DFT results

Formula & Symmetry & System & Method & Density of states within about 0.2 eV of the Fermi level [states/eV per atom] \\
\hline
orthorhombic Na4In2PSb & Amm2 & at the lattice parameters of Na4Ag2PSb & MS1 & 0.485 \\